{"compound": "CoPt2", "space_group": "I4/mmm", "method": "vdW-DF-cx", "remark": "doubtful: it includes the strain energy of another functional's geometry", "formation energy from the elements [eV atom⁻¹]": -0.09}
{"compound": "NbAu2", "space_group": "P6/mmm", "method": "r²SCAN+SOC", "formation energy from the elements [eV atom⁻¹]": -0.22}
{"compound": "(100) Cd3Zn3S4Se2 surface", "space_group": "C2", "system": "6.0 Å thick", "method": "EV93", "electron affinity [eV]": 3.29}
{"compound": "NbMo2Se4Te2", "system": "neutral Te vacancy (V_{Te}) in a sheet, 27-atom supercell, elemental reference states", "method": "r²SCAN+SOC", "remark": "doubtful: it includes the strain energy of another functional's geometry", "E_form [eV]": 1.87}
{"compound": "TaSn3S2Se6", "space_group": "P3m1", "system": "neutral S on the Se site (S_{Se}) (site 5 of 6), calculated in a cell of 36 atoms", "method": "HISS", "electronic DOS in a window of about ±0.4 eV centered on the Fermi energy [states/eV per atom]": 0.166}
{"compound": "Zr5AlSb3", "space_group": "P63/mcm", "system": "substitutional Hg on the Al site (Hg_{Al}), 1 of 4 replaced", "method": "r²SCAN+SOC", "remark": "doubtful: it includes the strain energy of another functional's geometry", "substitution energy E_sub [eV]": 0.27}
{"compound": "Y2RuNi3P4", "space_group": "P-4m2", "method": "HSE", "electronic DOS in a window of about ±0.4 eV centered on the Fermi energy [states/eV per atom]": 0.290}
{"compound": "(100) ZrPd6Au2 surface", "space_group": "C2/m", "system": "4.2 Å thick", "method": "HSE", "remark": "doubtful: it includes the strain energy of another functional's geometry", "surface energy [J m-2]": 1.55}